DFT results

Formula; Method; Bulk modulus B [GPa]; ε(0); Mass density (ρ) [g/cm^3]
CHA-type SiO2 with 4 CF2 bridges; PBE-D4; 31.1; 3.26; 1.83
CAN-structured SiGeO₄ incorporating 12 μ-CF₂ groups; the DFT code (rVV10); 35.1; 4.00; 2.57